Computed values

With r²SCAN, we obtain for Gd1 H1 S1 (space group P63/mmc, #194) a shear modulus of elasticity of 70 GPa and a Young modulus of 168 GPa.
Calculations on Bi1 Cd1 F1 O2 (space group P-1, #2) with r²SCAN yield a shear modulus of elasticity of 18 GPa and a Young modulus of 47 GPa.
With r²SCAN, we obtain for Mg1 Mn2 Ru1 (space group F-43m, #216) a shear modulus of elasticity of 49 GPa and a Young modulus of 129 GPa.
Calculations on B2 Os1 W3 (space group Fmm2, #42) with r²SCAN yield a shear modulus of elasticity of 168.6 GPa and a Young modulus of 438 GPa.
Calculations on Al1 O4 Re1 (space group C2/m, #12) with r²SCAN yield a shear modulus of elasticity of 145.6 GPa and a Young modulus of 369 GPa.
Calculations on KAuS (space group Cmcm) with r²SCAN yield a shear modulus of elasticity of 8 GPa and a Young modulus of 22 GPa.
Calculations on C6 Co1 Cs2 Cu1 N6 (space group Fm-3m, #225) with r²SCAN+rVV10 yield a shear modulus of elasticity of 4 GPa and a Young modulus of 12 GPa.
Calculations on Cu1 Hf1 Sn1 (space group P63/mmc, #194) with r²SCAN yield a shear modulus of elasticity of 64 GPa and a Young modulus of 165 GPa.
With r²SCAN, we obtain for Ga1 Lu1 Mg1 (space group P-62m, #189) a shear modulus of elasticity of 57.3 GPa and a Young modulus of 134 GPa.
With r²SCAN, we obtain for Al3 Gd1 Pd2 (space group P6/mmm, #191) a shear modulus of elasticity of 67.5 GPa and a Young modulus of 171 GPa.
Calculations on Li3Ge2Si4N9 (space group P1) with r²SCAN yield a shear modulus of elasticity of 116 GPa and a Young modulus of 279 GPa.
With GGA-PBE, we obtain for rock-salt CeS a shear modulus of elasticity of 52 GPa and a Young modulus of 130 GPa.
With r²SCAN+rVV10, we obtain for C6 F9 P1 Sb2 (space group Pm, #6) a shear modulus of elasticity of 30 GPa and a Young modulus of 74 GPa.
With GGA-PBE, we obtain for CrMo2O6 (space group P21/c) a shear modulus of elasticity of 113 GPa and a Young modulus of 289 GPa.
Calculations on Ir2P (space group Fm-3m) with GGA-PBE yield a shear modulus of elasticity of 91 GPa and a Young modulus of 247 GPa.
Calculations on Bi2 Sr1 Te4 (space group R-3m, #166) with r²SCAN+rVV10 yield a shear modulus of elasticity of 18 GPa and a Young modulus of 46 GPa.